Simulation summary

revPBE predicts that TaC [P6₃/mmc, hexagonal] has an average DOS within approximately ±0.2 eV of the Fermi level of 0.424 states/eV per atom and a ⟨v_F⟩ of 6.251 10⁵ m/s.
LDA gives Pb₂NbTiO₆ [P4/mmm, tetragonal] ((110) plane strained biaxially by +3.6%, remaining dimensions unchanged) (remark: doubtful: the k-mesh, or the interpolation on it, may be too coarse) an average DOS within approximately ±0.2 eV of the Fermi level of 0.257 states/eV per atom.
SCAN gives Fe₆GaSn [P-6m2, hexagonal] ((0001)-layered antiferromagnetic order) an average DOS within approximately ±0.2 eV of the Fermi level of 0.845 states/eV per atom, a near-E_F spin polarization of -7.53 % and a largest single-site spin moment (m_max) of 2.528 μ_B.
PBEsol gives V₂NiGaN [P4/mmm, tetragonal] an average DOS within approximately ±0.2 eV of the Fermi level of 0.574 states/eV per atom.
PW91 gives PbRuP2 [R3m] (at 4 GPa) an average DOS within approximately ±0.2 eV of the Fermi level of 0.636 states/eV per atom and a ⟨v_F⟩ of 4.669 10⁵ m/s.
PBE gives Cd₇Ge [P4/mmm, tetragonal] an average DOS within approximately ±0.2 eV of the Fermi level of 0.394 states/eV per atom.
LAK predicts that bcc W has an average DOS within approximately ±0.2 eV of the Fermi level of 0.351 states/eV per atom and a ⟨v_F⟩ of 8.825 10⁵ m/s.
PBEsol predicts that Co₃Fe [C2/m, monoclinic] has an average DOS within approximately ±0.2 eV of the Fermi level of 0.949 states/eV per atom, a ⟨v_F⟩ of 3.003 10⁵ m/s, a near-E_F spin polarization of -54.83 % and a largest single-site spin moment (m_max) of 2.440 μ_B.